Computed values

PBE run on PdNiZn2 (Pmmm) finished: density of states within about 0.4 eV of the Fermi level = 0.327 states/eV per atom
PBE run on tetragonal Fe₂SSe (P4/nmm, tetragonal), +1.5% biaxial strain in the (001) plane (remark: doubtful) finished: density of states within about 0.4 eV of the Fermi level = 0.690 states/eV per atom
r2SCAN run on In5N2P3 (Cm), Ru substituting for In (site 4 of 5), 1 in 15 finished: density of states within about 0.4 eV of the Fermi level = 0.107 states/eV per atom
PBE run on monoclinic HfNbMo₂Co₄Si₄ (Pm, monoclinic) (remark: doubtful: the average over energy may be far from the value at the Fermi level itself, and can even change the other way) finished: density of states within about 0.4 eV of the Fermi level = 0.641 states/eV per atom
PBE run on orthorhombic cobalt nickel silicide (CoNi₃Si₈) (Cmmm, orthorhombic), Ge_Si (next to 2 Co, 2 Ni and 6 Si), dopant: Ge, 12.5% finished: density of states within about 0.4 eV of the Fermi level = 0.222 states/eV per atom
LDA run on covellite CuS (P6₃/mmc, hexagonal), Vac_Cu⁰ (4-fold site), 36-atom supercell finished: density of states within about 0.4 eV of the Fermi level = 0.375 states/eV per atom
PBEsol run on GeSb2Te4 (R-3m), neutral Te vacancy (next to 3 Ge and 3 Te), 28-atom cell finished: density of states within about 0.4 eV of the Fermi level = 0.522 states/eV per atom
PBEsol run on monoclinic titanium tungsten carbide (Ti₃W₃C₅) (Cm, monoclinic), Vac_Ti⁰ (site 1 of 2), 33-atom supercell finished: density of states within about 0.4 eV of the Fermi level = 0.327 states/eV per atom